First-principles data

Calculations on CH3CC adsorbed on Si-terminated tetragonal MoSi2(112) with rev-vdW-DF2 (remark: the surface itself rearranges) yield a shortest bond from adsorbate C to surface Si of 1.87 Å, a shortest bond from adsorbate C to surface Mo of 2.24 Å, a longest C-C bond length within the adsorbate of 1.51 Å and a C-H bond length within the adsorbate of 1.10 Å. With rev-vdW-DF2, we obtain for CH3C(CH2)NH* on Ni/Si-terminated NiSi(111) a shortest bond from adsorbate C to surface Si of 1.92 Å, a shortest bond from adsorbate N to surface Si of 1.75 Å, a longest C-C bond length within the adsorbate of 1.54 Å and a C-N bond length within the adsorbate of 1.47 Å. With rev-vdW-DF2, we obtain for COH adsorbed on Si-terminated C54-TiSi2(111) a shortest bond from adsorbate C to surface Si of 1.92 Å, a shortest bond from adsorbate C to surface Ti of 2.17 Å, a C-O bond length within the adsorbate of 1.42 Å and a O-H bond length within the adsorbate of 0.98 Å. Calculations on adsorbed HCHO on Si-terminated tetragonal WSi2(112) with rev-vdW-DF2 yield a shortest bond from adsorbate C to surface Si of 1.94 Å, a shortest bond from adsorbate O to surface Si of 1.70 Å, a C-H bond length within the adsorbate of 1.10 Å and a C-O bond length within the adsorbate of 1.45 Å. With r2SCAN+rVV10, we obtain for CF3 adsorbed on the clean Si-Co-Si-terminated CoSi2(111) surface (coverage 0.91 per nm², intact) (remark: at best metastable, as a reacted form is lower in r2SCAN+rVV10) a shortest bond from adsorbate C to surface Si of 1.97 Å and a largest change in C-F bond length on adsorption of 0.031 Å.